First-principles data

When the etch step (*O)2SiF2 + MeOH(g) → (*O)SiF2(OCH3) + *OH (MeOH breaking the Si-O back bond; once the site has reacted with 1 HF) on a-SiO2 surface with OH coverage of 4.1 nm⁻² (at the Si that starts bonded to F at 1.57, F at 1.58, O at 1.59 and O at 1.61 Å, whose 1.61 Å bond breaks, 1.45 nm² cell) is calculated with transition-state theory on HSE06-D3(BJ)//r²SCAN+rVV10 with a CCSD(T) cluster correction (remark: r2SCAN+rVV10 missed its lab check on barriers; a higher saddle may lie on the way; one patch of a glass that a learned potential made; one site of one small amorphous model; the surface is metastable, as it has a lower form), the log10 of the elementary-step rate per free surface site in s⁻¹ from the gas at p = 1 Torr and T = 250 °C is -6.9, the log10 of the elementary-step rate per free surface site in s⁻¹ from the gas at p = 1 Torr and T = 600 °C is -3.4, the log10 of the rate constant in s⁻¹ for passage from the adsorbed state through the TS at 25 °C is -15.5, the log10 of the rate constant in s⁻¹ for passage from the adsorbed state through the TS at 250 °C is -3.8 and the log10 of the rate constant in s⁻¹ for passage from the adsorbed state through the TS at 600 °C is 2.5.
When the reaction SiHCl3(g) + H* → SiHCl2* + HCl(g) (exchange with a surface group; the two bonds swap partners) at a surface Si atom on H-covered Si(110) (1.25 nm² cell) is calculated with transition-state theory on r²SCAN+rVV10 (remark: not checked against measurements), the common logarithm of the barrier-crossing frequency per free site, in s⁻¹, from the gas at 1 Torr and 400 °C is -14.8, the common logarithm of the barrier-crossing frequency per free site, in s⁻¹, from the gas at 1 Torr and 600 °C is -10.9, the common logarithm of the barrier-crossing frequency per free site, in s⁻¹, from the gas at 1 Torr and 800 °C is -8.4, the common logarithm of the barrier-crossing frequency per free site, in s⁻¹, from the gas at 1 Torr and 1000 °C is -6.6, the common logarithm of the rate constant in s⁻¹ for the adsorbed reactant to cross the barrier at 400 °C is -5.5 and the common logarithm of the rate constant in s⁻¹ for the adsorbed reactant to cross the barrier at 600 °C is -1.3.